DFT results

We ran rev-vdW-DF2 on Sb substituting for one Mo atom at a depth of 3.1 Å in Si-terminated tetragonal MoSi2(112) (remark: this method missed its lab check on pure metals; metastable, as a structure with a displaced host atom lies lower) and found that its substitution energy (Sb taken from gaseous SbH3 minus 3/2 H2, Mo returned to solid Mo) is 2.94 eV and its segregation energy (from the like site 5.0 Å deep, negative if this site is favored) is -1.04 eV.
When the reaction Ir(CH2CHCH2)* + H* → Ir* + CH3CHCH2* on Ir(211) is calculated with optB88-vdW//rev-vdW-DF2 (remark: the same calculation in rev-vdW-DF2 missed its lab check; only an estimate, as no saddle converged), the activation barrier from the separately adsorbed reactants is 0.97 eV.